Calculated properties

| Crystal | Space group | System | Functional | Remark | Result |
|---|---|---|---|---|---|
| bismuth oxysulfide | #139 | hole carriers | HSE06 + spin-orbit coupling | - | Seebeck coefficient at 900 K and a carrier concentration of 1e+18 cm⁻³ 829 μV/K; Seebeck coefficient at 900 K and a carrier concentration of 1e+19 cm⁻³ 656 μV/K; Seebeck coefficient at 900 K and a carrier concentration of 1e+20 cm⁻³ 458 μV/K; Seebeck coefficient at 900 K and a carrier concentration of 1e+21 cm⁻³ 257 μV/K |
| SnTeSe$_4$ | #12 | hole carriers | r2SCAN + spin-orbit coupling | The undoped crystal's own electrons and holes change the coefficient by 10 μV/K or more up to 10¹⁸ per cm³ at 300 K, up to 10¹⁹ at 600 K and up to 10²⁰ at 900 K, and the second set's often at heavier doping and lower temperature too. Those values, of which some even have their sign reversed, hang on the gap, and on giving electrons and holes the same relaxation time. r2SCAN usually makes a gap too narrow. HSE06 gives these bands a gap of 0.47 eV | Seebeck coefficient at 900 K and a carrier concentration of 1e+18 cm⁻³ -35 μV/K; Seebeck coefficient at 900 K and a carrier concentration of 1e+19 cm⁻³ 3 μV/K; Seebeck coefficient at 900 K and a carrier concentration of 1e+20 cm⁻³ 211 μV/K; Seebeck coefficient at 900 K and a carrier concentration of 1e+21 cm⁻³ 128 μV/K |
| SrLu2O4 | Pnma | electrons | r2SCAN + spin-orbit coupling | - | Seebeck coefficient at 900 K and a carrier concentration of 1e+18 cm⁻³ -601 μV/K; Seebeck coefficient at 900 K and a carrier concentration of 1e+19 cm⁻³ -403 μV/K; Seebeck coefficient at 900 K and a carrier concentration of 1e+20 cm⁻³ -213 μV/K; Seebeck coefficient at 900 K and a carrier concentration of 1e+21 cm⁻³ -64 μV/K |
| indium(III) sulfide | #44 | hole carriers | HSE06 + spin-orbit coupling | - | Seebeck coefficient at 900 K and a carrier concentration of 1e+18 cm⁻³ 711 μV/K; Seebeck coefficient at 900 K and a carrier concentration of 1e+19 cm⁻³ 513 μV/K; Seebeck coefficient at 900 K and a carrier concentration of 1e+20 cm⁻³ 315 μV/K; Seebeck coefficient at 900 K and a carrier concentration of 1e+21 cm⁻³ 125 μV/K |
| AlRbAs$_2$O$_7$ | #2 | electron transport | r2SCAN + spin-orbit coupling | - | Seebeck coefficient at 900 K and a carrier concentration of 1e+18 cm⁻³ -548 μV/K; Seebeck coefficient at 900 K and a carrier concentration of 1e+19 cm⁻³ -351 μV/K; Seebeck coefficient at 900 K and a carrier concentration of 1e+20 cm⁻³ -168 μV/K |
| Ti$_6$Sr$_2$O$_{11}$N$_2$ | #8 | hole carriers | HSE06 + spin-orbit coupling | The holes are so heavy that they may hop rather than move in bands, which the calculation assumes | Seebeck coefficient at 900 K and a carrier concentration of 1e+18 cm⁻³ 786 μV/K; Seebeck coefficient at 900 K and a carrier concentration of 1e+19 cm⁻³ 588 μV/K; Seebeck coefficient at 900 K and a carrier concentration of 1e+20 cm⁻³ 390 μV/K; Seebeck coefficient at 900 K and a carrier concentration of 1e+21 cm⁻³ 194 μV/K |
| InSrF$_5$ | #15 | electron transport | r2SCAN + spin-orbit coupling | - | Seebeck coefficient at 900 K and a carrier concentration of 1e+18 cm⁻³ -578 μV/K; Seebeck coefficient at 900 K and a carrier concentration of 1e+19 cm⁻³ -380 μV/K; Seebeck coefficient at 900 K and a carrier concentration of 1e+20 cm⁻³ -192 μV/K; Seebeck coefficient at 900 K and a carrier concentration of 1e+21 cm⁻³ -60 μV/K |
| calcium metavanadate | #12 | electron transport | HSE06 + spin-orbit coupling | The electrons are so heavy that they may hop rather than move in bands, which the calculation assumes | Seebeck coefficient at 900 K and a carrier concentration of 1e+18 cm⁻³ -895 μV/K; Seebeck coefficient at 900 K and a carrier concentration of 1e+19 cm⁻³ -697 μV/K; Seebeck coefficient at 900 K and a carrier concentration of 1e+20 cm⁻³ -499 μV/K; Seebeck coefficient at 900 K and a carrier concentration of 1e+21 cm⁻³ -299 μV/K |
| ZnInGaTe2Se2 | C2 | holes | HSE06 + spin-orbit coupling | - | Seebeck coefficient at 900 K and a carrier concentration of 1e+18 cm⁻³ 604 μV/K; Seebeck coefficient at 900 K and a carrier concentration of 1e+19 cm⁻³ 409 μV/K; Seebeck coefficient at 900 K and a carrier concentration of 1e+20 cm⁻³ 233 μV/K; Seebeck coefficient at 900 K and a carrier concentration of 1e+21 cm⁻³ 116 μV/K |
| sibirskite (CaBO$_3$H) | - | electron transport | r2SCAN + spin-orbit coupling | - | Seebeck coefficient at 900 K and a carrier concentration of 1e+18 cm⁻³ -555 μV/K; Seebeck coefficient at 900 K and a carrier concentration of 1e+19 cm⁻³ -358 μV/K; Seebeck coefficient at 900 K and a carrier concentration of 1e+20 cm⁻³ -174 μV/K |
| mercury(II) hydroxide fluoride | #19 | electron transport | r2SCAN + spin-orbit coupling | - | Seebeck coefficient at 900 K and a carrier concentration of 1e+18 cm⁻³ -571 μV/K; Seebeck coefficient at 900 K and a carrier concentration of 1e+19 cm⁻³ -374 μV/K; Seebeck coefficient at 900 K and a carrier concentration of 1e+20 cm⁻³ -186 μV/K |
| elpasolite ScNaCs$_2$F$_6$ | - | electron transport | HSE06 + spin-orbit coupling | The electrons are so heavy that they may hop rather than move in bands, which the calculation assumes | Seebeck coefficient at 900 K and a carrier concentration of 1e+18 cm⁻³ -905 μV/K; Seebeck coefficient at 900 K and a carrier concentration of 1e+19 cm⁻³ -707 μV/K; Seebeck coefficient at 900 K and a carrier concentration of 1e+20 cm⁻³ -508 μV/K; Seebeck coefficient at 900 K and a carrier concentration of 1e+21 cm⁻³ -309 μV/K |
| As$_2$Se$_2$S | #160 | electron transport | r2SCAN + spin-orbit coupling | The undoped crystal's own electrons and holes change the coefficient by 10 μV/K or more up to 10¹⁹ per cm³ at 900 K, and the second set's often at heavier doping and lower temperature too. Those values hang on the gap, and on giving electrons and holes the same relaxation time. r2SCAN usually makes a gap too narrow. HSE06 gives these bands a gap of 0.97 eV | Seebeck coefficient at 900 K and a carrier concentration of 1e+18 cm⁻³ -209 μV/K; Seebeck coefficient at 900 K and a carrier concentration of 1e+19 cm⁻³ -420 μV/K; Seebeck coefficient at 900 K and a carrier concentration of 1e+20 cm⁻³ -272 μV/K; Seebeck coefficient at 900 K and a carrier concentration of 1e+21 cm⁻³ -142 μV/K |
| gallium(II) telluride | #160 | hole carriers | HSE06 + spin-orbit coupling | - | Seebeck coefficient at 900 K and a carrier concentration of 1e+18 cm⁻³ 462 μV/K; Seebeck coefficient at 900 K and a carrier concentration of 1e+19 cm⁻³ 313 μV/K; Seebeck coefficient at 900 K and a carrier concentration of 1e+20 cm⁻³ 142 μV/K |
| AlAuMg$_2$Se$_4$ | #121 | hole carriers | r2SCAN + spin-orbit coupling | - | Seebeck coefficient at 900 K and a carrier concentration of 1e+18 cm⁻³ 833 μV/K; Seebeck coefficient at 900 K and a carrier concentration of 1e+19 cm⁻³ 635 μV/K; Seebeck coefficient at 900 K and a carrier concentration of 1e+20 cm⁻³ 437 μV/K; Seebeck coefficient at 900 K and a carrier concentration of 1e+21 cm⁻³ 241 μV/K |
| BaCdAsF | P4/nmm | electrons | r2SCAN + spin-orbit coupling | - | Seebeck coefficient at 900 K and a carrier concentration of 1e+18 cm⁻³ -518 μV/K; Seebeck coefficient at 900 K and a carrier concentration of 1e+19 cm⁻³ -323 μV/K; Seebeck coefficient at 900 K and a carrier concentration of 1e+20 cm⁻³ -146 μV/K |
| Sn$_5$Ir$_6$B$_2$ | #189 | hole carriers | r2SCAN + spin-orbit coupling | The undoped crystal's own electrons and holes change the coefficient by 10 μV/K or more up to 10²¹ per cm³ at 300 K, up to 10²¹ at 600 K and up to 10²¹ at 900 K, and the second set's often at heavier doping and lower temperature too. Those values, of which some even have their sign reversed, hang on the overlap, and on giving electrons and holes the same relaxation time. r2SCAN can close a real gap. HSE06 gives these bands no gap | Seebeck coefficient at 900 K and a carrier concentration of 1e+18 cm⁻³ 6 μV/K; Seebeck coefficient at 900 K and a carrier concentration of 1e+19 cm⁻³ 6 μV/K; Seebeck coefficient at 900 K and a carrier concentration of 1e+20 cm⁻³ 6 μV/K; Seebeck coefficient at 900 K and a carrier concentration of 1e+21 cm⁻³ 12 μV/K |
| In$_4$CdAs$_4$Se | #160 | electron transport | HSE06 + spin-orbit coupling | - | Seebeck coefficient at 900 K and a carrier concentration of 1e+18 cm⁻³ -198 μV/K; Seebeck coefficient at 900 K and a carrier concentration of 1e+19 cm⁻³ -107 μV/K |
| NbSr$_2$N$_3$ | #15 | hole carriers | r2SCAN + spin-orbit coupling | - | Seebeck coefficient at 900 K and a carrier concentration of 1e+18 cm⁻³ 794 μV/K; Seebeck coefficient at 900 K and a carrier concentration of 1e+19 cm⁻³ 596 μV/K; Seebeck coefficient at 900 K and a carrier concentration of 1e+20 cm⁻³ 398 μV/K; Seebeck coefficient at 900 K and a carrier concentration of 1e+21 cm⁻³ 205 μV/K |
| AlCu$_2$BiSe$_4$ | #121 | electron transport | HSE06 + spin-orbit coupling | - | Seebeck coefficient at 900 K and a carrier concentration of 1e+18 cm⁻³ 85 μV/K; Seebeck coefficient at 900 K and a carrier concentration of 1e+19 cm⁻³ -4 μV/K; Seebeck coefficient at 900 K and a carrier concentration of 1e+20 cm⁻³ -203 μV/K; Seebeck coefficient at 900 K and a carrier concentration of 1e+21 cm⁻³ -79 μV/K |
| Sn$_2$MgO$_3$ | #62 | electron transport | HSE06 + spin-orbit coupling | - | Seebeck coefficient at 900 K and a carrier concentration of 1e+18 cm⁻³ -622 μV/K; Seebeck coefficient at 900 K and a carrier concentration of 1e+19 cm⁻³ -426 μV/K; Seebeck coefficient at 900 K and a carrier concentration of 1e+20 cm⁻³ -242 μV/K; Seebeck coefficient at 900 K and a carrier concentration of 1e+21 cm⁻³ -110 μV/K |
| SnCa$_3$H$_2$ | #63 | hole carriers | r2SCAN + spin-orbit coupling | The undoped crystal's own electrons and holes change the coefficient by 10 μV/K or more up to 10¹⁹ per cm³ at 600 K and up to 10²⁰ at 900 K, and the second set's often at heavier doping and lower temperature too. Those values, of which some even have their sign reversed, hang on the gap, and on giving electrons and holes the same relaxation time. r2SCAN usually makes a gap too narrow. HSE06 gives these bands a gap of 0.51 eV | Seebeck coefficient at 900 K and a carrier concentration of 1e+18 cm⁻³ -153 μV/K; Seebeck coefficient at 900 K and a carrier concentration of 1e+19 cm⁻³ -29 μV/K; Seebeck coefficient at 900 K and a carrier concentration of 1e+20 cm⁻³ 278 μV/K; Seebeck coefficient at 900 K and a carrier concentration of 1e+21 cm⁻³ 155 μV/K |
| BaGaBO$_3$F$_2$ | #176 | hole carriers | HSE06 + spin-orbit coupling | - | Seebeck coefficient at 900 K and a carrier concentration of 1e+18 cm⁻³ 844 μV/K; Seebeck coefficient at 900 K and a carrier concentration of 1e+19 cm⁻³ 645 μV/K; Seebeck coefficient at 900 K and a carrier concentration of 1e+20 cm⁻³ 447 μV/K; Seebeck coefficient at 900 K and a carrier concentration of 1e+21 cm⁻³ 247 μV/K |
| PdBaTe | #109 | hole carriers | r2SCAN + spin-orbit coupling | The undoped crystal's own electrons and holes change the coefficient by 10 μV/K or more up to 10¹⁸ per cm³ at 600 K and up to 10¹⁹ at 900 K, and the second set's often at heavier doping and lower temperature too. Those values hang on the gap, and on giving electrons and holes the same relaxation time. r2SCAN usually makes a gap too narrow. HSE06 gives these bands a gap of 1.08 eV | Seebeck coefficient at 900 K and a carrier concentration of 1e+18 cm⁻³ 189 μV/K; Seebeck coefficient at 900 K and a carrier concentration of 1e+19 cm⁻³ 364 μV/K; Seebeck coefficient at 900 K and a carrier concentration of 1e+20 cm⁻³ 306 μV/K; Seebeck coefficient at 900 K and a carrier concentration of 1e+21 cm⁻³ 128 μV/K |